DFT results

| Formula | Symmetry | System | Functional | Remark | Result |
|---|---|---|---|---|---|
| wurtzite AlN co-doped with Ca (16.7% of cation sites) and Si (16.7% of cation sites) | - | (0001) film at +2% biaxial strain, one quasi-random Al32Ca8Si8N48 cell | r2SCAN+rVV10 | - | effective coordination number of aluminum 3.8; average bond length of Al 1.909 Å; effective coordination number of calcium 4.1; average bond length of Ca 2.277 Å; effective coordination number of silicon 3.8; average bond length of Si 1.783 Å |
| the aqueous cleavage of the Si-F bond of Si(OSiH3)3-F (a cluster model of fluorinated SiO2) by water (helped by HF) | - | 3 further explicit waters, etchant at 1 mol/L, associative path | ωB97M-V/C-PCM//B3LYP-D4 | this method missed its lab check | Gibbs free energy of activation ΔG‡ at 25 °C for the greatest climb from the reactants or any previously reached minimum 94.4 kJ mol⁻¹; log10 of the per-bond transition state theory rate in s⁻¹ at 25 °C in 1 M etchant -3.7 |
| oxygen-vacancy–nitrogen complex near the interface of an amorphous HfO2 film on amorphous InGaZn4O7 | - | 6.7 Å into the amorphous InGaZn4O7 from interface 1 | TASK | one site in one model; a metastable level in HSE06; the glass itself may hold the carrier; the same calculation in HSE06 missed its lab check | (0/-1) charge transition level above the VBM of amorphous InGaZn4O7 0.75 eV |
| InGaZnO4 in the amorphous state | - | O atom (bonded to 3 Ga; 2.80 Å from the defect) at an O vacancy holding one H (charge +1; as H on metal; the missing O was bonded to 2 In, 1 Ga and 1 Zn; nearest metals Ga at 1.7 Å, In at 2.4 Å, Zn at 2.6 Å, In at 2.8 Å and Zn at 3.2 Å) | r²SCAN | not checked against measurements; a learned potential made the glass; without the cell's charged background, about 0.2 eV higher per unit of positive charge; with the core hole its sign may differ | initial-state O 1s core-level shift (CLS) from the mean O binding energy in the defect-free film 0.07 eV; initial-state ΔBE(O 1s) vs. the same atom without the defect 0.02 eV |
| CoCl2(10-14) surface | - | reaction Co(NMe3)2* + 2 Cl* → Co vacancy + CoCl2(NMe3)2(g) at a top Co atom (originally bonded to 5 Cl), 1.49 nm² cell | HSE06-D3(BJ)//r2SCAN+rVV10 | not checked against measurements | energy to desorb the etch product 1.75 eV |
| SiClCH3 adsorbate on Ni-terminated δ-Ni2Si(100) (lattice axes b < a < c) | - | - | optB88-vdW//rev-vdW-DF2 | the same calculation in rev-vdW-DF2 missed its lab check; some starts fell apart, so it may be short-lived | formation energy referenced to gas-phase CH4, SiH4, HCl and H2 -1.80 eV |
| gaseous NHBr2 | - | name: dibromoamine | ωB97X-D3(BJ) | - | net Hirshfeld charge on the N atom -0.17 e; net Hirshfeld charge on the H atom 0.13 e; Hirshfeld (stockholder) charge of each Br atom 0.02 e |
| cleavage of hydrogen from surface-bound CH2CC, with CHCC and H both staying adsorbed, on CoSi2(111) terminated by silicon | - | - | harmonic transition-state theory on rev-vdW-DF2 | this method missed its lab check on barriers | log10(kf/s⁻¹) at 200 °C 2.9; log10(kf/s⁻¹) at 300 °C 4.7; log10(kf/s⁻¹) at 400 °C 6.0; log10 kb (s⁻¹ per site, unit coverages) at 300 °C 6.8 |
| gas-phase electron-impact dissociative ionization e + Ru(C2H4)(CO)3 → Ru(C2H4)(CO)2⁺ + CO + 2e | - | - | PBE0-D3(BJ)//ωB97X-D3(BJ) | not checked against measurements | thermochemical threshold Eth(0 K) 8.90 eV |
| adsorbed Mo(c-CCHCHCHCH)(CO)2(NO) on Mo(111) | - | - | rev-vdW-DF2 | - | d_min(Mo_ads-Mo_surf) 2.76 Å; shortest adsorbate-to-substrate C–Mo bond distance 2.16 Å; shortest adsorbate-to-substrate O–Mo bond distance 2.07 Å; shortest adsorbate-to-substrate N–Mo bond distance 2.02 Å; longest Mo-C bond length in the adsorbate 2.40 Å; longest C–C bond in the adsorbed species 1.46 Å |
| SiH(a) → H(a) + Si(a) on the (211) face of rhodium precovered with silicon at 20.6 atoms/nm² | - | 1.07 nm² cell | r2SCAN+rVV10//rev-vdW-DF2 | the same calculation in rev-vdW-DF2 missed its lab check on clean surfaces' barriers; the surface itself rearranges; the layer rearranges into a lower form than its reference; the layer has a lower arrangement that the search missed; the barrier may be too high, as the path starts above the reactants' lowest state; counts from the reactant's rearranged layer; the top may be too high, as its layer is in a higher form than the reactant's; a lower path, on which other bonds change too, may exist; the slab's lower magnetic state isn't used | forward activation barrier from the adsorbed reactant 1.10 eV |
| surface-hydroxylated m-HfO2(-111) (2.3 OH_t and 2.3 OH_br per nm²) | - | C atom (bonded to 2 H, C and I) of intact adsorbed EtI, coverage 0.76 per nm² | r2SCAN ΔSCF on r2SCAN+rVV10 geometries | not checked against measurements | core-level C 1s binding-energy shift (relative to C bonded to 2 H, C and I in gaseous EtI) -0.83 eV; initial-state part of the C 1s shift (relative to C bonded to 2 H, C and I in gaseous EtI) 0.39 eV; final-state (screening) part of the C 1s shift (relative to C bonded to 2 H, C and I in gaseous EtI) -1.22 eV |
| HfCuGa | #194 | r2SCAN structure | r²SCAN | the lattice has imaginary phonons at 295 K in one or more functionals | ρ₀λ product along a (constant mean free path approximation) 11.4 ×10⁻¹⁶ Ω m²; ρ₀λ product along c (constant mean free path approximation) 8.98 ×10⁻¹⁶ Ω m²; product of bulk resistivity and electron mean free path ρ0λ (constant λ, conductivity averaged over directions) 10.5 ×10⁻¹⁶ Ω m² |
| HNMe2 adsorbed on bare cubic TaN(100), distorted | - | coverage 0.65 per nm², intact | vdW-DF2 | the same calculation in r2SCAN+rVV10 missed its lab check; the thin slab distorts; the surface is metastable, as it has a lower form | binding energy to the surface (negative if bound) -1.28 eV |
| GaN | - | technetium-for-gallium substitution, in its lowest form at each charge | HSE06 | not checked against measurements | (+1/0) charge transition level above the VBM at -1.5% hydrostatic volume change 2.370 eV; (+1/0) charge transition level above the VBM at +1.5% hydrostatic volume change 2.354 eV; thermodynamic transition level ε(+1/0) relative to the valence band maximum under -2% biaxial strain in the (001) plane 2.312 eV; thermodynamic transition level ε(+1/0) relative to the valence band maximum under +2% biaxial strain in the (001) plane 2.273 eV; ε(+1/0) − E_VBM for the lowest-energy orientation under [100] uniaxial stress at -1% strain 2.326 eV; ε(+1/0) − E_VBM for the lowest-energy orientation under [100] uniaxial stress at +1% strain 2.342 eV |
| a-SiO2 slab with 4.1 surface OH per nm² | - | reaction [CHO2]* + Hf(NMe2)4 → NMe2* + [CHO2]Hf(NMe2)3 (Hf(NMe2)4 = tetrakis(dimethylamido)hafnium) at a full inhibitor layer of HCOOH (bound by HCOOH + OH* → CHO2* + H2O; 4.1 per nm²), 1.45 nm² cell, gas at 10 Pa | transition-state theory on rev-vdW-DF2//r2SCAN+rVV10 | not checked against measurements; an unconfirmed saddle; one patch of a glass that a learned potential made; the slab has a lower form; with estimated vibrations | log10(r_net / s⁻¹) per site at 150 °C, competing reactions neglected -12.1; log10(r_net / s⁻¹) per site at 250 °C, competing reactions neglected -10.8; log10(r_net / s⁻¹) per site at 350 °C, competing reactions neglected -9.9 |